First-principles data

According to r2SCAN, the (110) surface of Bi4Si3O12 (I-43d) (ending in half a plane of O over half a plane of Bi, half a plane of O, Si, 2 O, Bi, O, O, Si, O, O, Bi, 2 O, Si and 2 O, from the bulk band edges) has an ionization energy of 6.67 eV.
At the r2SCAN level, the (11-1) surface of BiRuO4 (C2/c) (ending in O over half a plane of Bi and O, from the bulk band edges) shows an ionization energy of 5.01 eV.
According to HSE06, the (Al_Ga–Oᵢ) defect complex in β-Ga₂O₃ (remark: shallow levels aren't counted) has a lowest stable charge of -2 e.
According to r2SCAN, a (101)-oriented Ti₂Mo₂Ru surface (I4/mmm) (terminated by half a layer of Ru over Mo) has a work function of 3.69 eV.
According to r2SCAN, the (001) surface of UGeS (P4/nmm) (ending in S over U) has a moment within spheres of topmost atoms (U) of 2.23 μB.
According to HSE06, Ti migration by the interstitial mechanism in AlAs (zinc-blende, charge +1, unpaired electrons: 3) has a migration barrier (in all three dimensions) of 1.98 eV.
According to HSE06, the (10-11) surface of Ba2MgB6O12 (R-3) (ending in O over O and 2 B, from the bulk band edges) has an ionization energy of 7.87 eV.
According to r2SCAN, a (101̄0)-oriented ε-Fe₂N surface (terminated by half a layer of Fe₂N over Fe₂N and Fe₂N) has a work function of 4.02 eV.